Simulation summary

NaNb3O6 [Immm] was studied in HSE06, where its theoretical direct band gap equals 0.93 eV, its theoretical band gap with SOC equals 0.29 eV, its crystal density equals 5.58 g/cm³ and its ΔE vs. competing phases equals -29 meV/atom.